r2SCAN gives the Hf_Al–v_O complex in alpha-alumina (ground-state structure at each charge state q) (remark: not checked against measurements) a V_rel (q = 0) of 7.5 Å3.
r2SCAN gives (10-10) cleavage with C replacing Al atoms at the fracture plane in AlN (aluminum nitride) (space group No. 186) (wurtzite-type, C sheet concentration 1.62 nm⁻², i.e. 1 per 4 (1×1) cells of the plane, no net charge, original interplanar gap of 1.79 Å at the cut, each half ending in Al and N, C at the surface following cleavage and relaxation) (remark: may depend on the slab's thickness; may be a surface state) an ionization potential (IP) of the highest occupied state for the C-decorated surface of 4.07 eV.
ωB97M-V/SMD//B3LYP-D4 predicts that the third transition state in the aqueous cleavage of the Ge-O bond of Ge(OH)F2-OSiH3 (a cluster model of SiGe's oxide) by HF2⁻ (3 further explicit waters, etchant at 1 mol/L, associative path; at this point: H transfer) has a Wiberg bond order between the central Ge and the leaving O of 0.43, a charge of the central Ge in Knizia's intrinsic atomic orbital scheme of 1.83 e and a charge of the departing O atom in the intrinsic atomic orbital basis of -0.88 e.
r2SCAN predicts that Bi migration by the vacancy mechanism in NbAl3 (space group I4/mmm) (on Al's site, paired with a vacancy of Al) has a magnetic moment of Bi at the transition state of 0 Bohr magnetons, a relaxation volume at the saddle point of 8.6 Å3, a shortest Bi–Al separation in the transition-state geometry of 2.82 Å and a shortest Bi–Nb separation in the transition-state geometry of 2.86 Å.
transition-state theory on HSE06-D3(BJ)//r2SCAN+rVV10 predicts that the etch step (*Si)(*SiH)2SiI + I(g) → (*SiH)2SiI2 + *Si• (I• breaking the Si-Si back bond) on Si(110) with one H on each top Si atom (in-plane supercell area: 1.25 nm2) (remark: this method missed its lab check on barriers; semilocal DFT tends to lower or remove radicals' barriers) has a log10(k/s⁻¹) from the adsorbed state at 25 °C of 0.0, a log10(k/s⁻¹) from the adsorbed state at 250 °C of 5.6 and a log10(k/s⁻¹) from the adsorbed state at 600 °C of 8.6.
r2SCAN predicts that the N_O–Zr_Si complex in alpha-quartz silica (ground-state structure at each charge state q) (remark: depends on the cell's size; not checked against measurements) has a lowest principal value of the defect elastic dipole, q = +1, Fermi energy at the valence-band maximum (expansion positive) of -15.1 eV, a middle eigenvalue of the elastic dipole tensor, charge state +1, E_F at the valence band maximum (positive for lattice expansion) of 6.3 eV and a P_1 in the +1 charge state for E_F = E_v (elastic dipole principal values ordered P_1 ≥ P_2 ≥ P_3, positive for dilatation of the crystal) of 16.1 eV.
rev-vdW-DF2 with HSE06 band edges predicts that Ir_Al in AlGaSb2 (space group No. 115) (ordered structure, atoms exchanged with the bulk elements) (remark: a lower state may be missing; not checked against measurements) has an energy of defect formation with the Fermi level at the gap centre of 2.07 eV and a preferred defect charge q with the electron chemical potential at mid-gap of 0.00 e.
LAK on r2SCAN geometries gives an H atom (neighbours In at 1.83 Å (which has 5 O), In at 1.98 Å (5 O); nearest O at 2.42 and 2.55 Å) at interstitial H (charge -1; as H on metal; nearest metals In at 1.8 Å, In at 2.0 Å, In at 3.0 Å, In at 3.4 Å and Ga at 3.5 Å) in a-InGaO (In:Ga = 2:1) (remark: such values missed their lab check, which had only other elements; a learned potential made the glass; usually not the lowest form at this charge; includes a lasting rearrangement of the glass) a nuclear quadrupole coupling constant C_Q of ²H of 0.060 MHz and an electric-field-gradient (EFG) asymmetry η of 0.31.
r2SCAN+rVV10 gives a gain peak (mostly the bend of NH bonded to two Si) in the infrared difference spectrum (after less before, reacting groups only, field normal to the surface, 20 cm-1 line width) of the step O-H* + SiMe3(NMe2) → O-SiMe3* + HNMe2 on β-Si3N4(0001) functionalized with OH at 6.0/nm² and NH at 6.0/nm² (slab model with a cell area of 1.5 nm²) (remark: such values missed their lab check in r2SCAN+rVV10; the product may have lower forms) an ω_harm of 1181 cm⁻¹.
LAK on r2SCAN+rVV10 geometries predicts that the 2H polytype of MoS2 (P63/mmc) with zirconium replacing 12.5% of the molybdenum (2.3×10²¹ dopant atoms per cm³) (layered crystal in bulk form, neutral dopant superlattice, r2SCAN+rVV10 cell parameters of the undoped host, SOC excluded) (remark: not checked against measurements) has an energy of the K conduction valley above the CBM, undoped host of 0.039 eV.
r2SCAN gives an O atom (bonded to 2 In and 2 Zn; 3.37 Å from the defect) at an O vacancy holding one H (charge +1; as H on metal; the missing O was bonded to 2 In and 2 Zn; nearest metals In at 1.9 Å, Zn at 2.0 Å, Zn at 2.2 Å, In at 3.0 Å and Ga at 3.0 Å) in amorphous In-Ga-Zn oxide (In:Ga:Zn = 1:1:4) (remark: not checked against measurements; a learned potential made the glass; without the cell's charged background, about 0.2 eV higher per unit of positive charge; with the core hole its sign may differ) an initial-state O 1s core-level shift (CLS) from the mean O binding energy in the defect-free film of -0.12 eV and an initial-state O 1s core-level binding energy shift relative to the same atom in the defect-free structure of 0.06 eV.
LDA predicts that a bilayer of PtSSe (Se-Pt-S from the bottom) on SnS2 in AbC AbC stacking (sites lettered from the bottom, anions in capitals, strained to a common lattice) (remark: not checked against measurements) has a vdW gap d_vdW (atomic plane to atomic plane) of 2.681 Å, a potential step ΔV (upper minus lower vacuum) of -723.2 mV, a frequency of the shearing vibration between rigid layers of 24.2 cm⁻¹ and a layer-breathing phonon frequency with the layers treated as rigid of 28.4 cm⁻¹.
HSE06 gives the Cd_Ga–Mn_Ga complex in wurtzite gallium nitride (space group No. 186) (ground-state structure at each charge state q) (remark: not checked against measurements) a formation enthalpy change ΔH_f of the defect (q = +1, E_F = E_VBM) at -1.5% hydrostatic volumetric strain of 123 meV, a formation enthalpy change ΔH_f of the defect (q = +1, E_F = E_VBM) at +1.5% hydrostatic volumetric strain of -122 meV, a change in defect formation energy at -2% biaxial strain in the (001) plane for charge state +1, with the Fermi level at the VBM of 284 meV, a change in defect formation energy at +2% biaxial strain in the (001) plane for charge state +1, with the Fermi level at the VBM of -187 meV, a ΔE_form (-1% strain, uniaxial stress ∥ [100], q = +1, E_F at VBM, most stable orientation) of 86 meV and a ΔE_form (+1% strain, uniaxial stress ∥ [100], q = +1, E_F at VBM, most stable orientation) of -19 meV.
r2SCAN predicts that Pd on Al's site in Mo3Al (space group Pm-3n) (rich limits set by the pure elements or spontaneous vacancies, ignoring other compounds) (remark: not checked against measurements) has a heat of solution of bulk palladium at the Mo-rich limit of 0.44 eV and a heat of solution of bulk palladium at the Al-rich limit of 1.46 eV.
PBEsol ΔSCF on r2SCAN+rVV10 geometries gives a C atom (in C8H24N4Ta; bonded to 3 H and N; one of 8 alike) of the adsorbed product of the step O-H* + Ta(NMe2)5 → O-Ta(NMe2)4* + HNMe2 on hydroxylated hexagonal La2O3(0001) surface at a coverage of 10.0 OH nm⁻² (coverage 0.83 × 10¹⁴ cm⁻²) (remark: its lab check passed, but had no case like this; one of several forms of this termination; the surface is metastable, as it has a lower form; the product may have lower forms; a little less sure, as it converged slowly) a C 1s binding energy (referenced to the vacuum level of the adsorbate-free surface, calibrated to one measured line) of 289.29 eV.
r2SCAN predicts that an O atom (neighbours In at 2.10 Å (which has 5 O), In at 2.11 Å (5 O), In at 2.14 Å (5 O); 1.68 Å from the defect) at an O vacancy (charge +2; the missing O was bonded to 3 In and 1 Zn; nearest metals In at 2.2 Å, In at 2.3 Å, Zn at 2.7 Å, In at 2.7 Å and In at 3.4 Å) in a-InZnO (In:Zn = 5:1) (remark: such values missed their lab check; a learned potential made the glass) has a ¹⁷O QCC (C_Q) of 5.21 MHz and an electric-field-gradient (EFG) asymmetry η of 0.21.
r2SCAN+rVV10 predicts that a 2-atom Au cluster on bare InP(110) (lowest flat-lying form) has a d_min(Au-Au) in the cluster of 2.64 Å, a closest contact with a surface P atom of 2.35 Å, a Σq_Bader over the cluster atoms of -0.45 e, a total Hirshfeld spin moment of the cluster of 0.0 Bohr magnetons and an adhesion energy relative to the free cluster frozen in its supported geometry (positive = bound) of 4.00 eV.
r2SCAN gives the Mg_Si–O_i complex in 4H-silicon carbide (space group No. 186) (4H polytype, charge -1, Cs symmetry, atom: the defect's O, with 1 C, 1 Si and 1 Mg as neighbours) a maximum eigenvalue of the atom's 3×3 on-site Hessian block (all other atoms frozen) of 58.1 eV/Å², a self-force constant along the middle principal axis with the rest of the lattice frozen of 24.1 eV/Å² and a self-force constant along the softest principal axis with the rest of the lattice frozen of 4.55 eV/Å².
r2SCAN gives an O atom (bonded to 2 Ga and 1 Zn; 2.80 Å from the defect) at an O vacancy holding two H (charge +2; as one H on metal and a hydroxyl; the missing O was bonded to 2 In, 1 Ga and 1 Zn; nearest metals Zn at 2.0 Å, In at 2.2 Å, In at 2.3 Å, Ga at 2.5 Å and In at 3.4 Å) in amorphous In-Ga-Zn-O (In:Ga:Zn = 1:2:1) (remark: such values missed their lab check; a learned potential made the glass) a ¹⁷O QCC (C_Q) of 6.45 MHz and an electric-field-gradient (EFG) asymmetry η of 0.39.
rev-vdW-DF2 predicts that the bond-breaking step CH3OH* → CH2OH* + hydrogen adatom on molybdenum (110) with a preadsorbed CO density of 7.1 nm⁻² (periodic surface cell of 1.12 square nanometres) (remark: this method missed its lab check on clean surfaces' barriers) has an activation energy from the adsorbed reactant of 0.76 eV, a reverse E_a relative to isolated adsorbed products of 0.72 eV and a difference in gas-referenced transition-state energy between the covered and clean surfaces (covered − clean) of -0.26 eV.
one-shot HSE06 on r2SCAN+rVV10 orbitals and geometries predicts that a free-standing (110) slab of tetragonal (P42/nmc) Hf0.5Zr0.5O2 with 6 cation layers (3.6 x 3.6 x 5.2 Å reference cell for hkl, interleaved Hf and Zr planes, top and bottom surfaces each with 4 H2O adsorbed per 26 Å² cell) (remark: the same calculation in r2SCAN+rVV10 missed its lab check; the bare film is only metastable) has an adsorption energy per H2O relative to the bare film (negative if favorable) of -1.060 eV.
PBE0-D3(BJ)//ωB97X-D3(BJ) gives the reactant complex of the gas-phase abstraction Co(acac)2 + CH3 → Co(CH3C(O)CHC(CH2)O)(acac) + CH4 (quintet; acac: acetylacetonate) (remark: not checked against measurements) an enthalpy at 298 K with respect to the infinitely separated reactants of -5.6 kJ/mol.
LAK on r2SCAN geometries predicts that P-doped In2O3 (Ia-3, 9.5×10²⁰ cm⁻³, 3.12% of In sites substituted) (ordered array of neutral impurities, 6 nearest-neighbor O, pure host's r2SCAN lattice, local symmetry 2, spin-orbit coupling neglected) (remark: not checked against measurements) has a M_rms·V_cell for dopant scattering of electrons (q = 0.62 Å⁻¹, states 1.21 eV from E_c) of 11 eV Å³.
r2SCAN+rVV10//rev-vdW-DF2 gives the surface step SiIN(CH3)2* → N(CH3)2* + SiI* on silicon/titanium-terminated C54-TiSi2(131), cell axes a < b < c (remark: not checked against measurements; a bond is so stretched that an adsorbate may be little more than its pieces) a reaction energy relative to isolated adsorbed species, without coadsorbate interactions of 0.35 eV.